| crystal | space group | system | method | remark | result |
|---|---|---|---|---|---|
| MgScIr2Ga2 | - | (11-20) film, about 9 Å thick, with Ge for the outermost Ga | r2SCAN | doubtful | density of states within about 0.2 eV of the Fermi level 0.421 states/eV per atom |
| AuCuAgIn4 | P1 | - | GAM | - | density of states within about 0.4 eV of the Fermi level 0.371 states/eV per atom |
| rhombohedral AlLaS₃ | R-3c | - | r2SCAN | doubtful: the cell is unstable against strain in DFT | elastic constant C44 19.29 GPa; Poisson's ratio (Hill average) 0.372; longitudinal speed of sound in a polycrystal 5.327 km/s; transverse speed of sound in a polycrystal 2.408 km/s; elastic Debye temperature 295.5 K |
| tetragonal MoTiN | I4₁md | (110) surface, 5.9 Å slab | WC | - | surface energy 3.1 J/m2 |